r2SCAN+rVV10 predicts that Bi2PdCa in P4/nmm has a density of 9.10 g/cm^3, a decomposition energy (negative if stable) of 23 meV atom⁻¹, an energy of cohesion of 3.54 eV atom⁻¹ and a density of states at the Fermi level of 0.43 per eV per atom.

r2SCAN+rVV10 gives Sb8Se3 in R-3m a density of 6.25 g/cm^3, a decomposition energy (negative if stable) of 19 meV atom⁻¹, an energy of cohesion of 2.88 eV atom⁻¹ and a density of states at the Fermi level of 0.06 per eV per atom.

r2SCAN meta-GGA gives Zr8N5 in R-3m a density of 6.83 g/cm^3, a decomposition energy (negative if stable) of 32 meV atom⁻¹, an energy of cohesion of 6.87 eV atom⁻¹ and a density of states at the Fermi level of 0.53 per eV per atom.

r2SCAN+rVV10 predicts that davidlloydite (Zn3(AsO4)2·4H2O) has a density of 3.82 g/cm^3, a decomposition energy (negative if stable) of 1 meV atom⁻¹ and an energy of cohesion of 3.90 eV atom⁻¹.

r2SCAN meta-GGA gives NaBiTi2O6 in R3 a density of 5.99 g/cm^3, a decomposition energy (negative if stable) of 12 meV atom⁻¹ and an energy of cohesion of 5.62 eV atom⁻¹. In experiments on Na0.5Bi0.5TiO3 (alloy, rhombohedral perovskite, R3c), the density is 6.01 g/cm³ (ceramic, X-ray density, powder XRD Rietveld).

r2SCAN+rVV10 predicts that K3Fe2Se4 in Pnma has a density of 3.67 g/cm^3, a decomposition energy (negative if stable) of -32 meV atom⁻¹ and an energy of cohesion of 3.62 eV atom⁻¹.

r2SCAN meta-GGA predicts that Sc3S2 in R-3m (spin polarization neglected) has a density of 3.37 g/cm^3, an energy of cohesion of 5.28 eV atom⁻¹ and a density of states at the Fermi level of 0.836 per eV per atom.

r2SCAN meta-GGA predicts that Au3PSe4 in P-3m1 has a density of 5.78 g/cm^3, a decomposition energy (negative if stable) of 114 meV atom⁻¹ and an energy of cohesion of 2.98 eV atom⁻¹.

r2SCAN meta-GGA predicts that ZnCoF6 in R-3 has a density of 4.13 g/cm^3, a decomposition energy (negative if stable) of -5 meV atom⁻¹ and an energy of cohesion of 3.54 eV atom⁻¹.

r2SCAN+rVV10 gives Ca2Ba2P2O in I4/mmm a density of 4.04 g/cm^3, a decomposition energy (negative if stable) of -67 meV atom⁻¹ and an energy of cohesion of 4.63 eV atom⁻¹.

r2SCAN meta-GGA gives Sc4Se3S in Cmmm a density of 4.72 g/cm^3, a decomposition energy (negative if stable) of 36 meV atom⁻¹ and a density of states at the Fermi level of 0.50 per eV per atom.

r2SCAN meta-GGA predicts that NaCl-type sodium hydride has a density of 1.45 g/cm^3, a decomposition energy (negative if stable) of -288 meV atom⁻¹ and an energy of cohesion of 1.99 eV atom⁻¹. Experiment gives it a density of 1.396 g/cm³ (rock-salt) and a cohesive energy of 91.7 kcal/mol (atomization energy per formula unit).

r2SCAN meta-GGA predicts that beta-copper pyrovanadate in C2/c has a density of 3.87 g/cm^3, a decomposition energy (negative if stable) of -7 meV atom⁻¹ and an energy of cohesion of 5.25 eV atom⁻¹. In the lab, it shows a density of 3.869 g/cm³ (β (ziesite), calculated from X-ray cell).

r2SCAN+rVV10 predicts that Ba6N3Br2Cl in P-3m1 has a density of 5.19 g/cm^3, a decomposition energy (negative if stable) of 0 meV atom⁻¹ and an energy of cohesion of 4.22 eV atom⁻¹.

r2SCAN meta-GGA gives CaFeAl4 in Pmma a density of 3.17 g/cm^3, a decomposition energy (negative if stable) of 49 meV atom⁻¹, an energy of cohesion of 3.78 eV atom⁻¹ and a density of states at the Fermi level of 0.29 per eV per atom.

r2SCAN meta-GGA predicts that Sr3Al2O6 in C2/c has a density of 4.44 g/cm^3, a decomposition energy (negative if stable) of 70 meV atom⁻¹ and an energy of cohesion of 5.83 eV atom⁻¹.